DFT results

Task: estimate the DFT-PBE result for CuAl₂O₄ spinel.
Answer: magnetic moment 0.1 μB/atom

Q: What does DFT-PBEsol give for the L10 CoNi (110) surface (8.6 Å thick film)?
A: The magnetic moment is 1.2 μB/atom.

Q: What does DFT-PBE give for the (110) surface of Heusler Ni2MnSn (Fm-3m) (8.4 Å film)?
A: The mean density of states in a window of roughly ±0.2 eV centred on EF is 0.617 states/eV per atom, the spin polarisation in the vicinity of the Fermi level is -29.35 % and the largest local magnetic moment (spin contribution) is 3.878 μ_B.

Q: What does DFT-PBEsol give for the PtGeO₃ (010) surface (Cc) (5.9 Å thick film)?
A: The valence band maximum below the vacuum level is 6.0 eV.